Calculations on YNb2Ru3 (P4/mmm) with MS-B86bl yield a N(E) within ~0.4 eV of EF of 0.772 states/eV per atom. Calculations on a sheet of Mg2SeI2 (R-3m) (1 layer) with rMS-RPBEl (remark: doubtful: it includes the strain energy of another functional's geometry) yield a formation enthalpy of -1.12 eV/atom. With GW (G₀W₀@r2SCAN), we obtain for a v_Se^{0} center (site 3 of 3) in ordered ZnS0.25Se0.75 (Cm) (periodic cell with 32 atoms) a calculated maximum bandgap in the neighbourhood of the Fermi energy of 2.970 eV and a calculated energy of the lowest unoccupied state relative to the highest occupied state of 2.970 eV. Calculations on a Cd_In center (site 2 of 3) in In3Ga3B2As8 (Pm) (1 of 6 replaced) with r²SCAN yield a lattice constant a of 6.975 angstrom, a cell parameter along the b axis of 3.893 angstrom, a lattice parameter c of 13.20 angstrom, an average distance from the dopant site to its 4 nearest neighbors of 2.589 angstrom and a relative change in volume per atom of -0.601 %. Calculations on Pt substituting for Co in TiCoNiZn (F-43m) (1 in 8) with HSEsol yield a N(E) within ~0.4 eV of EF of 0.576 states/eV per atom. With LDA, we obtain for Pt6Al3In5Si (R3) (remark: doubtful: it includes the strain energy of another functional's geometry) an E_mix (ref. Pt6In8Si and Pt6Al8Si, both R-3) of 59.78 meV atom⁻¹. With HSE06, we obtain for Mg2Sn3O8 (C2/m) a calculated band gap of 4.20 eV. Calculations on a Sn_Sb center in BiSbAs2 (R3m) (1 of 7 replaced) with HSE06+D3(BJ) yield a N(E) within ~0.4 eV of EF of 0.160 states/eV per atom. Calculations on the Zr2Sn(101) surface (I4/mmm) (13.8 Å thin film) with GAM yield a calculated band gap of 0.00 eV. Calculations on CaSn2Sb2 (P2_1/m) with PBEsol yield a cell volume per atom of 26.9 Å³ per atom. With rVV10, we obtain for a vanadium substitutional on Ta in 1T-tantalum(IV) sulfide (P-3m1) (1 of 9 replaced) a N(E) within ~0.4 eV of EF of 0.439 states/eV per atom, an electron spin polarization in an energy window around EF of -1.21 %, a total magnetic moment per cell of 1.56 μB and a maximum site-projected spin moment of 1.440 μB. Calculations on FeMnNi3 (Imm2) with PBEsol yield a lattice constant a of 2.493 angstrom, a cell parameter along the b axis of 3.448 angstrom, a lattice parameter c of 12.59 angstrom, a density of 8.803 g/cc, an average nearest-neighbor distance of 2.456 angstrom and an average distance from Fe to its 12 nearest neighbors of 2.481 angstrom. With rVV10, we obtain for a freestanding sheet of TlHCl2 (P2_1/m) (N = 2 layers) an ionization energy of 6.91 eV. With optB88-vdW, we obtain for a v_Zr^{0} center (site 2 of 3) in Zr3TiC2Sn2 (P3m1) (periodic cell with 32 atoms) a N(E) within ~0.4 eV of EF of 0.382 states/eV per atom. Calculations on a (001)-oriented film of Ba4PtP (~10 Å thick, indexed on the ordered crystal's axes, outermost Pt replaced by Pd) with r²SCAN yield a calculated band gap of 0.00 eV. With HSE06, we obtain for ordered Ta0.25Nb0.75Au2 (Immm) a calculated band gap of 0.00 eV.